Simulation summary

BN [F-43m], Mg on B's site next to Mg on B's site, charge 0, spin 1, about C2v symmetry, nucleus: B with 4 N at 1.47 to 1.59 Å, 1.47 Å from the atom with the most spin, mean of 2 alike / HSE06 hybrid DFT (remark: probably depends on the cell's size; in a test radical the isotropic part was over 25% off the all-electron value) / A(¹¹B) principal value (smallest in magnitude) -7.74 MHz / boron-11 HFC principal value (second largest in magnitude) -10.9 MHz / ¹¹B principal hyperfine component A_zz (largest in magnitude) -11.7 MHz / core contribution to A_iso(¹¹B) 0.99 MHz